Within HSE12s, GeN2 (space group Pa-3) (on the lattice of SiN2) is found to have a calculated band-gap energy of 5.88 eV.
Within r2SCAN+rVV10, LaAu<sub>2</sub>B<sub>2</sub>C (space group #139) is found to have a calculated band-gap energy of 0.00 eV.